Task: estimate the RPBE result for migration of the H interstitial in Ni (path: the lowest for long-range travel) (remark: this method missed its lab check).
Answer: ΔVm (> 0 if the migration barrier rises under compression) 1.2 Å3, strain derivative of the migration barrier for biaxial strain in the (111) plane (tensile positive), minimum over orientations -49 meV/%, rate of change of the diffusion barrier with equibiaxial tensile strain in the (111) plane, highest value over orientations -9 meV/% and dE_m/dε (uniaxial stress ∥ [100], tensile ε > 0) -4 meV/%

Task: estimate the DFT-HSE06 result for the N–vacancy pair moving on the O sublattice in beta-Ga2O3 (C2/m) (path: the lowest for long-range travel along one line, charge +1) (remark: a rival form or path lies close; not checked against measurements).
Answer: ΔVm (> 0 if the migration barrier rises under compression) 0.2 Å3, slope of migration energy vs. tensile biaxial strain in the (001) plane 8 meV/% and dE_m/dε (uniaxial stress ∥ [100], tensile ε > 0) -53 meV/%

Task: estimate the DFT-PBEsol result for the Zr–vacancy pair moving on the Co sublattice in fluorite-type CoSi2 (path: the lowest for long-range travel) (remark: a rival form or path lies close; not checked against measurements).
Answer: ΔVm (> 0 if the migration barrier rises under compression) 1.8 Å3, strain derivative of the migration barrier for biaxial strain in the (001) plane (tensile positive), minimum over orientations -91 meV/%, rate of change of the diffusion barrier with equibiaxial tensile strain in the (001) plane, highest value over orientations 55 meV/%, min. dE_m/dε over orientations (uniaxial stress ∥ [100], tensile ε > 0) -50 meV/% and (∂Em/∂ε)_max over orientations, uniaxial stress along [100], tension positive 41 meV/%

Task: estimate the DFT-PBEsol result for the Ta–vacancy pair moving on the Zr sublattice in monoclinic ZrO2 (path: the lowest for long-range travel along one line, charge -3) (remark: a rival form or path lies close; not checked against measurements).
Answer: ΔVm (> 0 if the migration barrier rises under compression) -5.3 Å3, slope of migration energy vs. tensile biaxial strain in the (001) plane 18 meV/% and dE_m/dε (uniaxial stress ∥ [100], tensile ε > 0) 39 meV/%

Task: estimate the DFT-r2SCAN result for migration of the H interstitial in α-quartz GeO2 (P3121) (path: the lowest for long-range travel, charge +1) (remark: a rival form or path lies close; not checked against measurements).
Answer: ΔVm (> 0 if the migration barrier rises under compression) -4.4 Å3, slope of migration energy vs. tensile biaxial strain in the (001) plane 25 meV/%, min. dE_m/dε over orientations (uniaxial stress ∥ [100], tensile ε > 0) -13 meV/% and (∂Em/∂ε)_max over orientations, uniaxial stress along [100], tension positive 33 meV/%

Task: estimate the DFT-r2SCAN result for the Mg–vacancy pair moving on the La sublattice in hexagonal La2O3 (path: the lowest for long-range travel within one plane, charge -4) (remark: the pair may not be bound; a rival form or path lies close; not checked against measurements).
Answer: ΔVm (> 0 if the migration barrier rises under compression) 4.7 Å3, slope of migration energy vs. tensile biaxial strain in the (001) plane 110 meV/%, min. dE_m/dε over orientations (uniaxial stress ∥ [100], tensile ε > 0) -10 meV/% and (∂Em/∂ε)_max over orientations, uniaxial stress along [100], tension positive 51 meV/%

Task: estimate the DFT-r2SCAN result for the Sb–vacancy pair moving on the Si sublattice in Si (path: the lowest for long-range travel, charge +1) (remark: a rival form or path lies close; energies and stresses disagree on it; this method missed its lab check).
Answer: ΔVm (> 0 if the migration barrier rises under compression) 1.8 Å3

Task: estimate the DFT-PBEsol result for the Pt–vacancy pair moving on the Nb sublattice in Nb (path: the lowest for long-range travel) (remark: an unconfirmed saddle; this method missed its lab check).
Answer: ΔVm (> 0 if the migration barrier rises under compression) 0.9 Å3

Q: What does RPBE give for migration of the Al vacancy in Al (path: a nearest-neighbour hop) (remark: the same calculation in PBEsol missed its lab check)?
A: The ΔVm (> 0 if the migration barrier rises under compression) is 3.5 Å3, the strain derivative of the migration barrier for biaxial strain in the (111) plane (tensile positive), minimum over orientations is -20 meV/%, the rate of change of the diffusion barrier with equibiaxial tensile strain in the (111) plane, highest value over orientations is -15 meV/%, the min. dE_m/dε over orientations (uniaxial stress ∥ [100], tensile ε > 0) is -40 meV/% and the (∂Em/∂ε)_max over orientations, uniaxial stress along [100], tension positive is 13 meV/%.

Task: estimate the DFT-PBEsol result for migration of the S interstitial in AlN (path: the lowest for long-range travel within one plane, charge -2) (remark: depends on the cell's size; a rival form or path lies close; not checked against measurements).
Answer: ΔVm (> 0 if the migration barrier rises under compression) 6.2 Å3, slope of migration energy vs. tensile biaxial strain in the (001) plane 117 meV/%, min. dE_m/dε over orientations (uniaxial stress ∥ [100], tensile ε > 0) 10 meV/% and (∂Em/∂ε)_max over orientations, uniaxial stress along [100], tension positive 68 meV/%

Task: estimate the DFT-PBEsol result for migration of the In interstitial in rutile SnO2 (P42/mnm) (path: the lowest for long-range travel along one line, charge +3) (remark: a rival form or path lies close; not checked against measurements).
Answer: ΔVm (> 0 if the migration barrier rises under compression) 0.2 Å3, slope of migration energy vs. tensile biaxial strain in the (001) plane -16 meV/% and dE_m/dε (uniaxial stress ∥ [100], tensile ε > 0) -3 meV/%

Task: estimate the DFT-PBEsol result for migration of the B interstitial in rock-salt TaC (Fm-3m) (path: the lowest for long-range travel) (remark: a rival form or path lies close; not checked against measurements).
Answer: ΔVm (> 0 if the migration barrier rises under compression) 2.7 Å3, strain derivative of the migration barrier for biaxial strain in the (001) plane (tensile positive), minimum over orientations -241 meV/%, rate of change of the diffusion barrier with equibiaxial tensile strain in the (001) plane, highest value over orientations -23 meV/%, min. dE_m/dε over orientations (uniaxial stress ∥ [100], tensile ε > 0) -104 meV/% and (∂Em/∂ε)_max over orientations, uniaxial stress along [100], tension positive 84 meV/%